transition-state theory on HSE06-D3(BJ)//r2SCAN+rVV10 with a CCSD(T) cluster correction run on amorphous SiO2 slab carrying 4.1 F atoms per nm² of surface, etch step (*O)SiF3 + CF4(g) → *OCF3 + SiF4(g) (CF4 breaking the last Si-O back bond; once the site has reacted with 1 HF), reacting Si initially has nearest neighbors F at 1.56, 1.57 and 1.57 Å and O at 1.61 Å and loses its bond to the one at 1.61 Å, 1.45 nm² cell (remark: r2SCAN+rVV10 missed its lab check on barriers; one patch of a glass that a learned potential made; one site of one small amorphous model; the surface is metastable, as it has a lower form) finished: log10 of the reaction rate per free site in s⁻¹ from the gas phase at 1 Torr and 25 °C = -54.5, log10 of the reaction rate per free site in s⁻¹ from the gas phase at 1 Torr and 250 °C = -30.5, log10 of the reaction rate per free site in s⁻¹ from the gas phase at 1 Torr and 600 °C = -17.5, log10(k/s⁻¹) for barrier crossing from the adsorbed state at 25 °C = -45.3